Relaxed structures from a DFT study of CO adsorbed on α-quartz SiO2(10-10) with 7.6 vicinal silanols per nm²

They can include metastable forms and reference structures, such as a clean host or a free molecule. Learned potentials proposed many of the starting structures, and made any amorphous part.

A slab (CH20O71Si30), relaxed in r2SCAN+rVV10 with the first 50 atoms held:
122
Lattice="11.1211 0 0 0.9374 11.7659 0 0 0 26" pbc="T T F"
O 2.27 1.44 5
O 9.13 3.794 5
O 4.869 6.147 5
O 11.729 8.5 5
O 7.468 10.853 5
H 1.326 1.627 5.058
H 8.186 3.98 5.058
H 3.925 6.333 5.058
H 10.785 8.686 5.058
H 6.524 11.04 5.058
H 9.507 0.821 5.15
H 5.245 3.174 5.15
H 0.985 5.527 5.15
H 7.845 7.88 5.15
H 3.584 10.234 5.15
O 10.154 1.363 5.607
O 5.894 3.716 5.607
O 1.633 6.069 5.607
O 8.493 8.422 5.607
O 4.232 10.776 5.607
Si 2.844 0.477 6.166
Si 9.704 2.83 6.166
Si 5.443 5.183 6.166
Si 1.182 7.536 6.166
Si 8.042 9.889 6.166
O 4.239 1.069 6.729
O 11.099 3.422 6.729
O 6.838 5.776 6.729
O 2.577 8.129 6.729
O 9.437 10.482 6.729
O 1.736 0.404 7.335
O 8.596 2.757 7.335
O 4.335 5.111 7.335
O 11.195 7.464 7.335
O 6.935 9.817 7.335
O 6.589 1.14 7.897
O 2.328 3.493 7.897
O 9.188 5.846 7.897
O 4.928 8.199 7.897
O 11.788 10.553 7.897
Si 5.005 1.33 8.123
Si 0.744 3.684 8.123
Si 7.604 6.037 8.123
Si 3.343 8.39 8.123
Si 10.203 10.743 8.123
Si 8.002 1.723 8.425
Si 3.741 4.076 8.425
Si 10.601 6.429 8.425
Si 6.34 8.782 8.425
Si 2.079 11.135 8.425
O 9.006 0.483 8.653
O 4.745 2.836 8.651
O 0.482 5.188 8.653
O 7.343 7.542 8.653
O 3.083 9.895 8.651
O 4.454 0.285 9.228
O 11.318 2.633 9.216
O 7.052 4.99 9.222
O 2.792 7.343 9.218
O 9.626 9.69 9.202
O 0.951 0.153 9.819
O 7.805 2.507 9.819
O 3.546 4.865 9.817
O 10.39 7.212 9.816
O 6.131 9.565 9.818
Si 0.65 1.633 10.393
Si 7.472 3.977 10.403
Si 3.203 6.333 10.404
Si 10.038 8.682 10.389
Si 5.822 11.039 10.411
O 1.999 2.204 11.088
O 8.799 4.542 11.14
O 11.357 9.273 11.112
O 7.176 11.604 11.1
O 4.517 6.9 11.162
O 10.55 1.545 11.438
O 6.217 3.852 11.411
O 1.929 6.21 11.389
O 8.786 8.554 11.397
O 4.603 10.931 11.462
O 2.62 9.321 12.244
O 9.537 11.731 12.273
O 4.302 2.283 12.414
O 11.147 4.645 12.399
O 6.865 7.009 12.402
Si 7.016 0.195 12.466
Si 2.715 2.555 12.493
Si 9.559 4.894 12.52
Si 5.277 7.249 12.544
Si 1.05 9.595 12.464
Si 10.04 0.606 12.654
Si 5.759 2.951 12.677
Si 1.481 5.318 12.664
Si 8.325 7.666 12.675
Si 4.038 10.008 12.673
O 6.801 1.737 12.883
O 2.531 4.11 12.861
O 9.36 6.448 12.889
O 5.063 8.792 12.946
O 12.001 11.147 12.871
O 2.104 1.621 13.689
O 9.006 3.936 13.726
O 4.743 6.266 13.74
O 11.64 8.637 13.681
O 7.421 11.002 13.674
O 10.11 1.463 14.022
H 1.176 1.73 13.951
H 9.685 2.346 14.017
O 5.893 3.829 14.029
H 8.073 4.002 13.986
H 5.46 4.709 14.033
O 1.629 6.2 14.009
H 3.81 6.321 14.004
H 1.211 7.087 14.006
O 8.471 8.557 14.012
H 10.714 8.708 13.961
H 8.05 9.443 14.003
O 3.937 10.859 14.033
H 3.551 11.754 13.971
H 6.829 11.409 14.327
C 4.854 0.885 15.65
O 4.177 1.473 16.326

A slab (CH20O71Si30), relaxed in r2SCAN+rVV10 with the first 50 atoms held:
122
Lattice="11.1211 0 0 0.9374 11.7659 0 0 0 26" pbc="T T F"
O 2.27 1.44 5
O 9.13 3.794 5
O 4.869 6.147 5
O 11.729 8.5 5
O 7.468 10.853 5
H 1.326 1.627 5.058
H 8.186 3.98 5.058
H 3.925 6.333 5.058
H 10.785 8.686 5.058
H 6.524 11.04 5.058
H 9.507 0.821 5.15
H 5.245 3.174 5.15
H 0.985 5.527 5.15
H 7.845 7.88 5.15
H 3.584 10.234 5.15
O 10.154 1.363 5.607
O 5.894 3.716 5.607
O 1.633 6.069 5.607
O 8.493 8.422 5.607
O 4.232 10.776 5.607
Si 2.844 0.477 6.166
Si 9.704 2.83 6.166
Si 5.443 5.183 6.166
Si 1.182 7.536 6.166
Si 8.042 9.889 6.166
O 4.239 1.069 6.729
O 11.099 3.422 6.729
O 6.838 5.776 6.729
O 2.577 8.129 6.729
O 9.437 10.482 6.729
O 1.736 0.404 7.335
O 8.596 2.757 7.335
O 4.335 5.111 7.335
O 11.195 7.464 7.335
O 6.935 9.817 7.335
O 6.589 1.14 7.897
O 2.328 3.493 7.897
O 9.188 5.846 7.897
O 4.928 8.199 7.897
O 11.788 10.553 7.897
Si 5.005 1.33 8.123
Si 0.744 3.684 8.123
Si 7.604 6.037 8.123
Si 3.343 8.39 8.123
Si 10.203 10.743 8.123
Si 8.002 1.723 8.425
Si 3.741 4.076 8.425
Si 10.601 6.429 8.425
Si 6.34 8.782 8.425
Si 2.079 11.135 8.425
O 9.006 0.483 8.653
O 4.745 2.836 8.65
O 0.482 5.188 8.653
O 7.343 7.542 8.653
O 3.083 9.895 8.65
O 4.454 0.286 9.229
O 11.317 2.633 9.215
O 7.052 4.99 9.223
O 2.792 7.342 9.218
O 9.625 9.69 9.202
O 0.951 0.153 9.819
O 7.805 2.507 9.819
O 3.546 4.865 9.817
O 10.389 7.212 9.816
O 6.131 9.566 9.818
Si 0.651 1.634 10.393
Si 7.471 3.976 10.403
Si 3.203 6.333 10.404
Si 10.036 8.682 10.389
Si 5.821 11.038 10.411
O 2.001 2.206 11.085
O 8.797 4.541 11.141
O 11.354 9.273 11.112
O 7.174 11.603 11.103
O 4.517 6.9 11.162
O 10.553 1.546 11.439
O 6.216 3.851 11.412
O 1.929 6.209 11.388
O 8.783 8.552 11.396
O 4.6 10.93 11.459
O 2.618 9.318 12.24
O 9.537 11.734 12.271
O 4.301 2.282 12.415
O 11.147 4.645 12.399
O 6.864 7.009 12.405
Si 7.016 0.195 12.467
Si 2.714 2.554 12.491
Si 9.558 4.894 12.521
Si 5.275 7.249 12.546
Si 1.048 9.594 12.464
Si 10.04 0.606 12.653
Si 5.758 2.951 12.679
Si 1.481 5.318 12.664
Si 8.324 7.666 12.675
Si 4.035 10.007 12.67
O 6.8 1.737 12.886
O 2.531 4.109 12.861
O 9.359 6.447 12.89
O 5.061 8.793 12.946
O 12 11.145 12.871
O 2.099 1.62 13.685
O 9.006 3.935 13.726
O 4.74 6.267 13.741
O 11.639 8.636 13.681
O 7.426 11.001 13.677
H 1.172 1.732 13.948
O 10.111 1.462 14.022
H 9.686 2.345 14.018
O 5.891 3.83 14.03
H 8.074 4.001 13.988
H 5.457 4.709 14.033
O 1.63 6.2 14.009
H 3.807 6.321 14.003
H 1.212 7.087 14.006
O 8.472 8.557 14.012
H 10.713 8.706 13.961
H 8.053 9.444 14.003
O 3.928 10.858 14.029
H 3.54 11.753 13.965
H 6.831 11.404 14.331
C 4.815 0.811 15.659
O 4.103 1.363 16.329

A slab (CH20O71Si30), relaxed in r2SCAN+rVV10 with the first 50 atoms held:
122
Lattice="11.1211 0 0 0.9374 11.7659 0 0 0 26" pbc="T T F"
O 2.27 1.44 5
O 9.13 3.794 5
O 4.869 6.147 5
O 11.729 8.5 5
O 7.468 10.853 5
H 1.326 1.627 5.058
H 8.186 3.98 5.058
H 3.925 6.333 5.058
H 10.785 8.686 5.058
H 6.524 11.04 5.058
H 9.507 0.821 5.15
H 5.245 3.174 5.15
H 0.985 5.527 5.15
H 7.845 7.88 5.15
H 3.584 10.234 5.15
O 10.154 1.363 5.607
O 5.894 3.716 5.607
O 1.633 6.069 5.607
O 8.493 8.422 5.607
O 4.232 10.776 5.607
Si 2.844 0.477 6.166
Si 9.704 2.83 6.166
Si 5.443 5.183 6.166
Si 1.182 7.536 6.166
Si 8.042 9.889 6.166
O 4.239 1.069 6.729
O 11.099 3.422 6.729
O 6.838 5.776 6.729
O 2.577 8.129 6.729
O 9.437 10.482 6.729
O 1.736 0.404 7.335
O 8.596 2.757 7.335
O 4.335 5.111 7.335
O 11.195 7.464 7.335
O 6.935 9.817 7.335
O 6.589 1.14 7.897
O 2.328 3.493 7.897
O 9.188 5.846 7.897
O 4.928 8.199 7.897
O 11.788 10.553 7.897
Si 5.005 1.33 8.123
Si 0.744 3.684 8.123
Si 7.604 6.037 8.123
Si 3.343 8.39 8.123
Si 10.203 10.743 8.123
Si 8.002 1.723 8.425
Si 3.741 4.076 8.425
Si 10.601 6.429 8.425
Si 6.34 8.782 8.425
Si 2.079 11.135 8.425
O 9.006 0.483 8.653
O 4.745 2.836 8.65
O 0.482 5.188 8.653
O 7.343 7.542 8.653
O 3.083 9.895 8.651
O 4.455 0.286 9.23
O 11.318 2.633 9.216
O 7.052 4.99 9.222
O 2.792 7.342 9.218
O 9.626 9.69 9.202
O 0.951 0.153 9.819
O 7.805 2.507 9.819
O 3.546 4.865 9.817
O 10.39 7.212 9.816
O 6.131 9.566 9.818
Si 0.651 1.634 10.393
Si 7.472 3.977 10.403
Si 3.203 6.333 10.404
Si 10.038 8.682 10.389
Si 5.821 11.038 10.412
O 2.001 2.205 11.086
O 8.799 4.542 11.139
O 11.356 9.272 11.112
O 7.174 11.601 11.105
O 4.518 6.9 11.16
O 10.553 1.546 11.439
O 6.217 3.852 11.412
O 1.931 6.21 11.389
O 8.785 8.553 11.397
O 4.599 10.93 11.46
O 2.619 9.318 12.244
O 9.537 11.732 12.271
O 4.303 2.283 12.414
O 11.148 4.645 12.398
O 6.865 7.008 12.403
Si 7.017 0.195 12.468
Si 2.716 2.554 12.492
Si 9.559 4.893 12.52
Si 5.277 7.249 12.544
Si 1.049 9.594 12.465
Si 10.041 0.606 12.654
Si 5.759 2.951 12.678
Si 1.482 5.318 12.664
Si 8.325 7.665 12.675
Si 4.037 10.007 12.672
O 6.802 1.738 12.884
O 2.532 4.109 12.861
O 9.36 6.447 12.889
O 5.063 8.792 12.945
O 12.001 11.145 12.871
O 2.103 1.62 13.687
O 9.007 3.935 13.725
O 4.742 6.266 13.739
O 11.639 8.636 13.682
O 7.429 11.003 13.681
H 1.176 1.73 13.949
O 10.11 1.462 14.023
H 9.686 2.345 14.018
O 5.893 3.829 14.03
H 8.075 4.001 13.986
H 5.459 4.709 14.033
O 1.629 6.199 14.009
H 3.809 6.321 14.002
H 1.211 7.086 14.006
O 8.472 8.556 14.013
H 10.713 8.706 13.962
H 8.052 9.443 14.004
O 3.934 10.857 14.031
H 3.549 11.753 13.968
H 6.832 11.408 14.332
C 4.837 0.841 15.656
O 4.14 1.408 16.33

A slab (CH20O71Si30), relaxed in r2SCAN+rVV10 with the first 50 atoms held:
122
Lattice="11.1211 0 0 0.9374 11.7659 0 0 0 26" pbc="T T F"
O 2.27 1.44 5
O 9.13 3.794 5
O 4.869 6.147 5
O 11.729 8.5 5
O 7.468 10.853 5
H 1.326 1.627 5.058
H 8.186 3.98 5.058
H 3.925 6.333 5.058
H 10.785 8.686 5.058
H 6.524 11.04 5.058
H 9.507 0.821 5.15
H 5.245 3.174 5.15
H 0.985 5.527 5.15
H 7.845 7.88 5.15
H 3.584 10.234 5.15
O 10.154 1.363 5.607
O 5.894 3.716 5.607
O 1.633 6.069 5.607
O 8.493 8.422 5.607
O 4.232 10.776 5.607
Si 2.844 0.477 6.166
Si 9.704 2.83 6.166
Si 5.443 5.183 6.166
Si 1.182 7.536 6.166
Si 8.042 9.889 6.166
O 4.239 1.069 6.729
O 11.099 3.422 6.729
O 6.838 5.776 6.729
O 2.577 8.129 6.729
O 9.437 10.482 6.729
O 1.736 0.404 7.335
O 8.596 2.757 7.335
O 4.335 5.111 7.335
O 11.195 7.464 7.335
O 6.935 9.817 7.335
O 6.589 1.14 7.897
O 2.328 3.493 7.897
O 9.188 5.846 7.897
O 4.928 8.199 7.897
O 11.788 10.553 7.897
Si 5.005 1.33 8.123
Si 0.744 3.684 8.123
Si 7.604 6.037 8.123
Si 3.343 8.39 8.123
Si 10.203 10.743 8.123
Si 8.002 1.723 8.425
Si 3.741 4.076 8.425
Si 10.601 6.429 8.425
Si 6.34 8.782 8.425
Si 2.079 11.135 8.425
O 9.003 0.481 8.653
O 4.743 2.835 8.652
O 0.483 5.189 8.65
O 7.345 7.543 8.653
O 3.083 9.896 8.651
O 4.453 0.283 9.223
O 11.313 2.637 9.218
O 7.026 4.984 9.202
O 2.793 7.346 9.229
O 9.656 9.692 9.215
O 0.947 0.159 9.817
O 7.791 2.506 9.816
O 3.532 4.859 9.818
O 10.41 7.213 9.82
O 6.143 9.566 9.819
Si 0.603 1.627 10.404
Si 7.437 3.976 10.389
Si 3.22 6.332 10.411
Si 10.11 8.693 10.394
Si 5.809 11.036 10.403
O 8.754 4.566 11.114
O 4.572 6.896 11.106
O 11.458 9.265 11.087
O 7.135 11.601 11.142
O 1.917 2.193 11.162
O 10.451 1.503 11.388
O 6.183 3.846 11.396
O 8.889 8.605 11.439
O 4.553 10.911 11.411
O 1.997 6.223 11.458
O 11.139 4.612 12.247
O 6.935 7.027 12.272
O 4.264 2.302 12.405
O 2.639 9.342 12.416
O 9.485 11.705 12.4
Si 6.958 0.188 12.521
Si 2.675 2.543 12.546
Si 9.568 4.888 12.467
Si 5.353 7.256 12.469
Si 1.052 9.615 12.493
Si 10.002 0.612 12.664
Si 5.724 2.96 12.675
Si 1.436 5.301 12.672
Si 8.376 7.666 12.654
Si 4.095 10.011 12.678
O 6.76 1.741 12.89
O 2.462 4.087 12.945
O 9.399 6.439 12.873
O 5.138 8.798 12.885
O 11.989 11.17 12.861
O 2.139 1.562 13.741
O 9.037 3.93 13.684
O 4.827 6.297 13.681
O 11.559 8.681 13.688
O 7.343 10.996 13.728
H 2.856 0.004 14.033
O 10.15 1.495 14.009
H 1.206 1.617 14.004
H 9.731 2.381 14.006
O 5.873 3.852 14.012
H 8.11 4 13.963
H 5.452 4.738 14.004
O 1.336 6.154 14.03
H 0.947 7.049 13.968
O 8.445 8.523 14.023
H 10.632 8.792 13.951
H 8.021 9.405 14.018
O 4.228 10.89 14.029
H 6.411 11.064 13.989
H 4.23 6.702 14.332
C 3.176 7.909 15.66
O 2.483 8.478 16.337
